Simulation summary

- RhCo8 [I4/mmm], (100) facet, film 11.2 angstroms in thickness: HSE06 calculated energy band gap 0.0 eV
- Zr6GeBi2 [P-62m], (10-10) surface, 19.8 Å film: PBEsol electron work function 3.8 eV
- Ag2HgGeS4 [I-4]: evGW@r²SCAN calculated energy band gap 1.4 eV
- Cd3O2S [Cc], Au_Cd center (next to 3 O), substitution level 1/18: r2SCAN total spin magnetic moment of the cell 1 μ_B, maximum spin magnetic moment on a single atom 0.290 μ_B